DFT results

PBE gives B20 NiSi (P213) (-1.5% uniaxial strain along [110]) a crystallographic density Dx of 6.275 g/cm³, a mean distance to the closest neighbouring atom of 2.364 Å, a min. Si–1NN distance of 2.355 Å, a first-shell Si bond distance (max.) of 2.460 Å and a strain averaged over the two transverse directions of 0.507 %. Measurements on unstrained NiSi (Pnma) find a density of 5.92 g/cm³. r2SCAN predicts that the magnesium cadmium zinc selenide Mg3CdZn2Se6 (No. 156) (under +3.38% shear between [1-100] and [0001]) has a directionally averaged hole effective mass (harmonic mean) of 0.509 m₀, a strain energy of 1.444 meV per atom and a τ of 0.531 GPa.